Simulation summary

compound & symmetry & system & functional & remark & result \\
\hline
SnPb2SeTe2 & P3m1, no. 156 & (11-20) slab, film thickness 8.9 Å & GGA-PBEsol & - & valence band maximum below the vacuum level 4.6 eV \\
InBiSe3 & Pnma, no. 62 & (100) slab, film thickness 9.8 Å & PET-MAD-S 1.6 (machine-learned potential) & - & surface formation energy 0.3 J/m2 \\
CuNiCo4 & P3m1, no. 156 & - & HSE & doubtful: it includes the strain energy of another functional's geometry & formation energy from the elements 0.0 eV/atom \\
GaOsNbMg & F-43m, no. 216 & Ca_Mg defect, 1/8 substitution & optB88-vdW & - & computed largest eigenvalue gap in the neighborhood of the Fermi level 0.384 eV; computed electronic gap between occupied and empty levels 0.384 eV \\